[r2SCAN+rVV10] ordered Mg0.25Hg0.5Cd0.25S [I-42m, no. 121]: lattice thermal conductivity κ_a at 300 K from r2SCAN BTE calculations = 1.10 W/m·K, b-axis κ_l at T = 300 K obtained by solving the BTE with the r²SCAN functional = 1.10 W/m·K, c-axis κ_lat at 300 K from first-principles Boltzmann transport (r²SCAN) = 0.59 W/m·K, mean free path above which phonons carry half of the heat at 300 K (Boltzmann transport, r²SCAN) = 6.5 nm, r2SCAN-BTE orientationally averaged lattice thermal conductivity at 300 K in the isotopically pure limit = 0.94 W/m·K, τ_4ph⁻¹/τ_tot⁻¹ for heat-carrying modes (r2SCAN-BTE, T = 300 K) = 39.0 %
[r2SCAN] hexagonal ErInO3: lattice thermal conductivity κ_a at 300 K from r2SCAN BTE calculations = 10.36 W/m·K, b-axis κ_l at T = 300 K obtained by solving the BTE with the r²SCAN functional = 10.36 W/m·K, c-axis κ_lat at 300 K from first-principles Boltzmann transport (r²SCAN) = 12.62 W/m·K, mean free path above which phonons carry half of the heat at 300 K (Boltzmann transport, r²SCAN) = 136.1 nm, r2SCAN-BTE orientationally averaged lattice thermal conductivity at 300 K in the isotopically pure limit = 11.15 W/m·K, τ_4ph⁻¹/τ_tot⁻¹ for heat-carrying modes (r2SCAN-BTE, T = 300 K) = 3.9 %
[r2SCAN+rVV10] NiAs-type MgTe [P63/mmc]: lattice thermal conductivity κ_a at 300 K from r2SCAN BTE calculations = 2.52 W/m·K, b-axis κ_l at T = 300 K obtained by solving the BTE with the r²SCAN functional = 2.52 W/m·K, c-axis κ_lat at 300 K from first-principles Boltzmann transport (r²SCAN) = 3.75 W/m·K, mean free path above which phonons carry half of the heat at 300 K (Boltzmann transport, r²SCAN) = 14.0 nm, r2SCAN-BTE orientationally averaged lattice thermal conductivity at 300 K in the isotopically pure limit = 2.97 W/m·K, τ_4ph⁻¹/τ_tot⁻¹ for heat-carrying modes (r2SCAN-BTE, T = 300 K) = 8.1 %
[r2SCAN] CaO5Si2 [P-1, no. 2]: lattice thermal conductivity κ_a at 300 K from r2SCAN BTE calculations = 4.79 W/m·K, b-axis κ_l at T = 300 K obtained by solving the BTE with the r²SCAN functional = 8.78 W/m·K, c-axis κ_lat at 300 K from first-principles Boltzmann transport (r²SCAN) = 6.69 W/m·K, mean free path above which phonons carry half of the heat at 300 K (Boltzmann transport, r²SCAN) = 37.1 nm, r2SCAN-BTE orientationally averaged lattice thermal conductivity at 300 K in the isotopically pure limit = 6.76 W/m·K, τ_4ph⁻¹/τ_tot⁻¹ for heat-carrying modes (r2SCAN-BTE, T = 300 K) = 5.1 %
[r2SCAN] Cd5OSe4 [I-4m2, no. 119]: lattice thermal conductivity κ_a at 300 K from r2SCAN BTE calculations = 3.12 W/m·K, b-axis κ_l at T = 300 K obtained by solving the BTE with the r²SCAN functional = 3.12 W/m·K, c-axis κ_lat at 300 K from first-principles Boltzmann transport (r²SCAN) = 1.93 W/m·K, mean free path above which phonons carry half of the heat at 300 K (Boltzmann transport, r²SCAN) = 48.8 nm, r2SCAN-BTE orientationally averaged lattice thermal conductivity at 300 K in the isotopically pure limit = 2.75 W/m·K, τ_4ph⁻¹/τ_tot⁻¹ for heat-carrying modes (r2SCAN-BTE, T = 300 K) = 27.9 %
[r2SCAN+rVV10] ordered CdTe0.25Se0.75 [Pmm2, no. 25]: lattice thermal conductivity κ_a at 300 K from r2SCAN BTE calculations = 3.89 W/m·K, b-axis κ_l at T = 300 K obtained by solving the BTE with the r²SCAN functional = 3.48 W/m·K, c-axis κ_lat at 300 K from first-principles Boltzmann transport (r²SCAN) = 3.91 W/m·K, mean free path above which phonons carry half of the heat at 300 K (Boltzmann transport, r²SCAN) = 99.0 nm, r2SCAN-BTE orientationally averaged lattice thermal conductivity at 300 K in the isotopically pure limit = 3.80 W/m·K, τ_4ph⁻¹/τ_tot⁻¹ for heat-carrying modes (r2SCAN-BTE, T = 300 K) = 31.0 %
[r2SCAN] O4Pb2Pt [P4_2/mbc, no. 135]: lattice thermal conductivity κ_a at 300 K from r2SCAN BTE calculations = 1.46 W/m·K, b-axis κ_l at T = 300 K obtained by solving the BTE with the r²SCAN functional = 1.91 W/m·K, c-axis κ_lat at 300 K from first-principles Boltzmann transport (r²SCAN) = 3.83 W/m·K, mean free path above which phonons carry half of the heat at 300 K (Boltzmann transport, r²SCAN) = 22.6 nm, r2SCAN-BTE orientationally averaged lattice thermal conductivity at 300 K in the isotopically pure limit = 2.45 W/m·K, τ_4ph⁻¹/τ_tot⁻¹ for heat-carrying modes (r2SCAN-BTE, T = 300 K) = 13.7 %
[r2SCAN] GaNaTe4Zn2 [I-42m, no. 121]: lattice thermal conductivity κ_a at 300 K from r2SCAN BTE calculations = 2.19 W/m·K, b-axis κ_l at T = 300 K obtained by solving the BTE with the r²SCAN functional = 2.19 W/m·K, c-axis κ_lat at 300 K from first-principles Boltzmann transport (r²SCAN) = 1.90 W/m·K, mean free path above which phonons carry half of the heat at 300 K (Boltzmann transport, r²SCAN) = 22.0 nm, r2SCAN-BTE orientationally averaged lattice thermal conductivity at 300 K in the isotopically pure limit = 2.12 W/m·K, τ_4ph⁻¹/τ_tot⁻¹ for heat-carrying modes (r2SCAN-BTE, T = 300 K) = 19.4 %